Computed values

## zinc-blende indium antimonide, Ti_In defect
r2SCAN+rVV10 results
nearest-neighbor Ti-Sb distance (charge state +1): 2.70 angstrom
displacement of Ti from the lattice site in charge state +1: 0.10 angstrom
nearest-neighbor Ti-Sb distance (charge state 0): 2.74 angstrom
displacement of Ti from the lattice site in charge state 0: 0.12 angstrom

## AlSb (space group F-43m), Ti on Al's site
DD-RSH-CAM results
nearest-neighbor Ti-Sb distance (charge state 0): 2.73 angstrom
displacement of Ti from the lattice site in charge state 0: 0.13 angstrom
nearest-neighbor Ti-Sb distance (charge state -1): 2.76 angstrom
displacement of Ti from the lattice site in charge state -1: 0.04 angstrom